Simulation summary

We ran DFT-PBEsol on Ba2TaSnO6 [P4/mmm] (ε_[110] = +1.5%, uniaxial) and found that its calculated band gap is 0.0 eV.
When Ta4W [I4/m] is calculated with DFT (LDA), the V/N is 17 Å³/atom.
When InAlN2 [R3m] (-1.5% biaxial strain in the (10-10) plane) is calculated with GW (G0W0@PBE), the calculated smallest valence-to-conduction band gap at the same k-point is 1.804 eV. As measured, Al0.5In0.5N (alloy, wurtzite, P63mc) has an optical gap of 2.56 eV (film, sputtered on sapphire, degenerate n-type 10^20-10^21 cm-3, Burstein-Moss shifted).
When Sc2ZrN [Immm] is calculated with DFT-r2SCAN (remark: without LO-TO splitting), the highest-frequency Γ mode without LO–TO splitting is 498 cm-1.